According to PBEsol, CaLaCuSSe$_{2}$ in Cmcm has a bulk modulus B$_{0}$ of 55 GPa.
According to PET-OMat-S (machine-learned potential), Cr$_{3}$FeCo$_{4}$ in P2$_{1}$/m has a bulk modulus B$_{0}$ of 201 GPa.
At the PBEsol level, YTiCu$_{6}$ in Pmm2 shows a bulk modulus B$_{0}$ of 118 GPa.
According to r2SCAN+D3(BJ), cubic nitrogen dioxide has a bulk modulus B$_{0}$ of 14 GPa. As measured, NO2 (ionic nitrosonium nitrate, orthorhombic, Pna21) has a bulk modulus of 45.2 GPa (298 K, Birch-Murnaghan fit, extrapolated to zero pressure, X-ray diffraction compression).
At the PBEsol level, CuIn3P2Te2 in P-4m2 shows a bulk modulus B$_{0}$ of 58 GPa.
According to optPBE-vdW, MgLa$_{2}$Te$_{4}$ in R-3m has a bulk modulus B$_{0}$ of 23 GPa.
According to PET-OMAD-S (machine-learned potential), Ca2CdTe3 in Immm (on the lattice of Ca2MgTe3) has a bulk modulus B$_{0}$ of 46 GPa.
According to SevenNet-l3i5 (machine-learned potential), ZrTiPt2Si2 in P-4m2 has a bulk modulus B$_{0}$ of 150 GPa.
At the PET-OMat-S (machine-learned potential) level, MnPtPd$_{2}$ in P4/mmm shows a bulk modulus B$_{0}$ of 153 GPa.
At the PBEsol level, CsAlS$_{2}$ in C2/c (with the lattice vectors of CsAlSe$_{2}$) shows a bulk modulus B$_{0}$ of 10 GPa.
According to PBEsol, Pd$_{7}$Cu in Fmmm has a bulk modulus B$_{0}$ of 200 GPa.
At the HSE06 level, Ni$_{2}$InCuSn$_{4}$ in P-3m1 shows a bulk modulus B$_{0}$ of 84 GPa.
According to PET-OMat-S (machine-learned potential), Ti$_{4}$MnSe$_{8}$ in C2/m has a bulk modulus B$_{0}$ of 38 GPa.
According to r2SCAN, ScAl$_{2}$Ga$_{2}$N$_{5}$ in Imm2 has a bulk modulus B$_{0}$ of 189 GPa.
According to MACE-MPA-0 (machine-learned potential), BaIr2Sn5 in Immm has a bulk modulus B$_{0}$ of 64 GPa.
According to PET-MAD-S 1.6 (machine-learned potential), Rh$_{4}$AuMg$_{3}$ in I4$_{1}$/amd has a bulk modulus B$_{0}$ of 145 GPa.
At the HSE06 level, Sr$_{4}$CaZn in P4/mmm shows a bulk modulus B$_{0}$ of 15 GPa.
At the SevenNet-0 (machine-learned potential) level, MnPt$_{2}$Ni$_{8}$ in C2/m shows a bulk modulus B$_{0}$ of 234 GPa.
According to vdW-DF2, BaSrLi$_{2}$S$_{2}$F$_{2}$ in P4mm has a bulk modulus B$_{0}$ of 47 GPa.
At the PET-OMAD-S (machine-learned potential) level, Mo3GaC2 in P63/mmc shows a bulk modulus B$_{0}$ of 213 GPa.
According to rev-vdW-DF2, Sr$_{2}$SeI$_{2}$ in P-3m1 has a bulk modulus B$_{0}$ of 18 GPa.
At the EAM (force field) level, Fe$_{2}$PtAgNi$_{4}$ in P4/mmm shows a bulk modulus B$_{0}$ of 132 GPa.
At the PBEsol level, AgBiS in P1 shows a bulk modulus B$_{0}$ of 47 GPa.
At the SevenNet-0 (machine-learned potential) level, MgTaOs$_{2}$ in P4/mmm (remark: doubtful: it relaxed to a cell whose proportions differ from the given one's by over 8%) shows a bulk modulus B$_{0}$ of 176 GPa.